1. clean TiN (100) facet, reaction Mo(CO)6 → Mo(CO)5* + CO* at a full inhibitor layer of butanethiol (bound by BuSH → C4H9S* + ½ H2; 5.6 per nm²), less one molecule per cell,, 1.78 nm² cell, gas at 10 Pa: transition-state theory on rev-vdW-DF2//r2SCAN+rVV10 (remark: not checked against measurements; a structure isn't fully relaxed; from a constrained structure, not a true saddle; the reference layer relaxed to a lower form; with estimated vibrations) base-10 logarithm of the unimolecular rate constant from the adsorbed state in s⁻¹ at 250 °C -16.3
2. bare W(110), reaction HfCl4 → HfCl3* + Cl* at a full inhibitor layer of octylphosphonic acid (bound by OctPO3H2 → PC8H18O3* + ½ H2; 5.4 per nm²), 1.48 nm² cell, gas at 10 Pa: transition-state theory on r2SCAN+rVV10 (remark: not checked against measurements; a higher saddle may lie on the way; from a constrained structure, not a true saddle; includes a rearrangement of the surface; the inhibitors move aside, over an unknown barrier; with estimated vibrations) Arrhenius activation energy of the reaction from the adsorbed state at 250 °C 2.18 eV, log10 A (s⁻¹), reaction from the adsorbed state, 250 °C 11.3, base-10 logarithm of the unimolecular rate constant from the adsorbed state in s⁻¹ at 250 °C -9.7, log10 of the reaction probability per impingement at T = 250 °C -22.8
3. amorphous Si3N4 with 4.3 NH2 and 4.3 NH per nm², carrying the product of N-H* + Ru(acac)2(CO)2 → N-Ru(acac)(CO)2* + Hacac, H2 adsorbed, 2.33 nm² cell: transition-state theory on optB88-vdW//r2SCAN+rVV10 (remark: not checked against measurements; one patch of a glass that a learned potential made; the precursor's own reaction is doubtful; the slab has a lower form) log10(k_des/s⁻¹) for molecular desorption at 150 °C 12.6
4. bare Ru(0001), H2O adsorbed on a full inhibitor layer of N,N-dimethylaniline (bound by PhNMe2 → C8H10N* + ½ H2; 1.9 per nm²), 1.57 nm² cell, gas at 10 Pa: transition-state theory on r2SCAN+rVV10 (remark: this method missed its lab check on layers' densities and losses) common logarithm of the fraction of sites occupied by the intact molecule at equilibrium at 250 °C, disregarding reactions -6.1
5. non-crystalline HfO2 with 6.7 surface OH groups per square nanometer, reaction HfCl4 → HfCl3* + Cl* at a full inhibitor layer of pinacolborane (bound by HBpin + H* → BC6H12O2* + H2; 3.3 per nm²), less one molecule per cell,, 1.19 nm² cell: rev-vdW-DF2//r2SCAN+rVV10 (remark: not checked against measurements; one patch of a glass that a learned potential made) reaction energy to the adsorbed products, relative to the separated reactants -0.84 eV
6. non-crystalline SiO2 with 4.1 surface OH groups per square nanometer, reaction C6H6O3P* + H* → C6H6 + HO3P* at a full inhibitor layer of phenylphosphonic acid (bound by PhPO3H2 + OH* → PC6H6O3* + H2O; 3.4 per nm²), 1.45 nm² cell: transition-state theory on HSE06-D3(BJ)//r2SCAN+rVV10 (remark: r2SCAN+rVV10 missed its lab check on layers' densities and losses; one patch of a glass that a learned potential made; other bonds change too; the slab has a lower form; with estimated vibrations) base-10 logarithm of the forward rate constant in s⁻¹ at 250 °C -19.8
7. bare Mo(110) surface, reaction InCp → In* + C5H5* (InCp = (cyclopentadienyl)indium) at a full inhibitor layer of butanethiol (bound by BuSH → C4H9S* + ½ H2; 5.9 per nm²), 1.54 nm² cell, gas at 10 Pa: transition-state theory on optB88-vdW//r2SCAN+rVV10 (remark: not checked against measurements; a higher saddle may lie on the way; from a constrained structure, not a true saddle; other bonds change too; the inhibitors move aside, over an unknown barrier; the product can fall back, so it assumes a further step that takes 1 s; the top may be a constrained point on the way into the layer; with estimated vibrations) log10(net TOF / s⁻¹) at 150 °C, without competing reactions -34.2, log10(net TOF / s⁻¹) at 250 °C, without competing reactions -30.2, log10(net TOF / s⁻¹) at 350 °C, without competing reactions -27.5
8. bare Cu(100) surface, reaction [C6H6N]* + Hf(NMe2)4 → NMe2* + [C6H6N]Hf(NMe2)3 (Hf(NMe2)4 = tetrakis(dimethylamido)hafnium) at a full inhibitor layer of aniline (bound by aniline → C6H6N* + ½ H2; 3.9 per nm²), 1.01 nm² cell: r2SCAN+rVV10 (remark: not checked against measurements; a surface atom is drawn up, over an unknown barrier) reaction energy to the adsorbed products, relative to the separated reactants 1.04 eV
9. amorphous WO3 surface bearing 4.1 OH groups per square nanometer, a model of the native oxide on W metal, reaction O-[C6H11]* + MoCl5 → O-MoCl4* + [C6H11]Cl at a full inhibitor layer of 3-hexyne (bound by hexyne + H* → C6H11*; 2.7 per nm²), less one molecule per cell,, 1.46 nm² cell, gas at 10 Pa: transition-state theory on rev-vdW-DF2//r2SCAN+rVV10 (remark: not checked against measurements; a higher saddle may lie on the way; from a constrained structure, not a true saddle; may be too low, as electrons probably enter the slab's coarsely sampled conduction band; one patch of a glass that a learned potential made; with estimated vibrations) base-10 logarithm of the unimolecular rate constant from the adsorbed state in s⁻¹ at 400 °C -10.1
10. native oxide of molybdenum, modeled as amorphous MoO3 with 4.1 OH per nm², bis(ethylcyclopentadienyl)ruthenium adsorbed on a full inhibitor layer of butylphosphonic acid (bound by BuPO3H2 + OH* → PC4H10O3* + H2O; 3.4 per nm²), less one molecule per cell,, 1.46 nm² cell, gas at 10 Pa: transition-state theory on rev-vdW-DF2//r2SCAN+rVV10 (remark: not checked against measurements; may be too low, as electrons probably enter the slab's coarsely sampled conduction band; one patch of a glass that a learned potential made; the reference layer relaxed to a lower form; with estimated vibrations) common logarithm of the fraction of sites occupied by the intact molecule at equilibrium at 250 °C, disregarding reactions -5.7
11. bare Ge(100) slab with buckled Ge–Ge dimers in p(2×2) periodicity, reaction Si2H6 → SiH2(SiH3)* + H*, 1.28 nm² cell, gas at 10 Pa: transition-state theory on optB88-vdW//r2SCAN+rVV10 (remark: r2SCAN+rVV10 missed its lab check on sticking probabilities; a lower path may exist; the product can fall back, so it assumes a further step that takes 1 s; the product may have a lower form) log10(net TOF / s⁻¹) at 150 °C, without competing reactions -0.8, log10(net TOF / s⁻¹) at 250 °C, without competing reactions -1.2, log10(net TOF / s⁻¹) at 350 °C, without competing reactions -2.8, log10(net TOF / s⁻¹) at 450 °C, without competing reactions -4.0